Calculated properties

Formula	Space group	System	Functional	Remark	Result	measured
tetragonal CrNi2	#139	-	HISS	-	calculated bandgap energy 0.00 eV	-
Ba2F6Ni	-	(0001)-oriented film, about 9 Å thick (on the ordered crystal's own axes), with Sr for the outermost Ba	DFT-PBEsol	-	net magnetic moment μ 0.22 μB per atom	-
trigonal NbTaTe8Zr2	#164	neutral antisite niobium on the zirconium sublattice, 36-atom cell	BEEF-vdW	-	density of states N(E) averaged over approximately E_F ± 0.4 eV 0.555 states/eV per atom	-
hexagonal NbS8Ta2W	#187	neutral sulfur vacancy (site 3 of 4), 36-atom cell	r2SCAN+D3(BJ)	-	density of states N(E) averaged over approximately E_F ± 0.4 eV 0.436 states/eV per atom	-
Tl2CdGeSe4	I-42m	neutral Tl vacancy, 32-atom cell, from the pure elements	DFT (LDA)	doubtful: it includes the strain energy of another functional's geometry	E_form 1.40 eV	-
tetragonal PdTl2 (101) surface	#140	4.4 Å film	r2SCAN+SOC	-	calculated bandgap energy 0.00 eV	bulk PdTl2 (C16, I4/mcm): band gap = 0 eV (a metal, no gap)
tetragonal Al6IrNiRu4	#99	-	DFT-PBEsol	-	density of states N(E) averaged over approximately E_F ± 0.4 eV 0.535 states/eV per atom	-
orthorhombic CuGeTi	#62	arsenic atom occupying a germanium lattice site, 12.5% As	DFT-PBEsol	-	density of states N(E) averaged over approximately E_F ± 0.4 eV 0.644 states/eV per atom	-
orthorhombic Pt5RhTa6 (001) surface	#71	17.8 Å film	DFT-HSE06	-	work function Φ 4.50 eV	-
tetragonal Ga4La9 (001) surface	#87	7.6 Å film	DFT-HSE06	doubtful: it includes the strain energy of another functional's geometry	specific surface energy 0.86 J m-2	-
tetragonal InLu2Ni2 (100) surface	#127	10.8 Å film	DFT-r2SCAN	doubtful	density of states N(E) averaged over approximately E_F ± 0.2 eV 0.612 states/eV per atom	-
HfS3Se3Sn2	-	lead atom occupying a tin lattice site (next to 4 S and 2 Se) in a sheet, 25% Pb	r2SCAN+rVV10	-	conduction band minimum below the vacuum level 5.97 eV	-
orthorhombic AsIn3SSe2 (100) surface	#31	4.1 Å film	r2SCAN+D3(BJ)-ATM	doubtful: it includes the strain energy of another functional's geometry	specific surface energy 0.43 J m-2	-
tetragonal MnPrSi	#129	-	MACE-MPA-0 (machine-learned potential)	-	volume 20.5 Å3/atom	-
trigonal BaMoO6Sb	#149	-	PET-OMAD-S (machine-learned potential)	-	compression modulus 76 GPa	-
orthorhombic CaLa2Zn	#71	-	PET-OMat-S (machine-learned potential)	-	compression modulus 27 GPa	-
triclinic Cu4Pt5	#1	gold atom occupying a copper lattice site (site 1 of 4), 1 in 16	DFT-HSE06	doubtful: it includes the strain energy of another functional's geometry	energy of substitution 0.39 eV	-
Ag5Ge2O6	P-31m	neutral Ag vacancy (10-fold site), 39-atom cell	DFT-r2SCAN	-	density of states N(E) averaged over approximately E_F ± 0.4 eV 0.124 states/eV per atom	-
stibnite S3Sb2	-	indium atom occupying an antimony lattice site (5-fold site), 1 in 16	r2SCAN+rVV10	-	energy of substitution -0.57 eV	-
GeSi3	Pmmn	(001) surface, 21.9 Å film, hydrogen-capped	WC	-	calculated bandgap energy 0.68 eV	-
orthorhombic Cu3Ga8Pd2	#65	zinc atom occupying a gallium lattice site (next to 4 Cu, 4 Ga and 2 Pd), 1 in 16	SOGGA	doubtful: it includes the strain energy of another functional's geometry	energy of substitution 0.13 eV	-
orthorhombic ordered Cd0.5Zn0.5S (110) surface	#26	3.4 Å film	DFT-r2SCAN	-	specific surface energy 0.35 J m-2	-
LaPtGe3	P2/m	-	DFT-HSE06	doubtful: it includes the strain energy of another functional's geometry	formation enthalpy -0.81 eV/atom	-
tetragonal AuNi2Sc	#123	neutral gold vacancy, 32-atom cell, from the pure elements	vdW-DF	doubtful: it includes the strain energy of another functional's geometry	E_form 1.26 eV	-
tetragonal MoZr5	#123	-	r2SCAN+SOC	-	formation enthalpy 0.05 eV/atom	-
triclinic AgRh8W3	#1	far pair	PET-MAD-S 1.6 (machine-learned potential)	-	energy of the pair relative to the two isolated defects 0.091 eV	-
monoclinic CdHgSe2Te2Zn2	#6	-	DFT-PBEsol	-	volume 28.2 Å3/atom	-
rhombohedral Cd7Se3Te4	#160	arsenic atom occupying a tellurium lattice site (site 1 of 4), 1 in 12	DFT-HSE06	doubtful: it includes the strain energy of another functional's geometry	energy of substitution 1.79 eV	-
SnGe3Te4	Pm	B substituting for Ge (site 2 of 3), 1 in 12	r2SCAN+rVV10	-	total magnetic moment per cell 1 Bohr magnetons; largest on-site spin moment 0.407 Bohr magnetons	-
monoclinic Al2S2Se	#9	-	DFT-PBEsol	doubtful: it relaxed to a cell whose proportions differ from the given one's by over 8%	formation enthalpy -0.96 eV/atom	-
D019 Ti3In	P63/mmc	W substituting for Ti, 1 in 18	DFT-HSE06	-	density of states N(E) averaged over approximately E_F ± 0.4 eV 0.651 states/eV per atom	-
D022 Pd3V (100) surface	-	3.8 Å film	BLYP	not the ground state; doubtful	specific surface energy 1.22 J m-2	-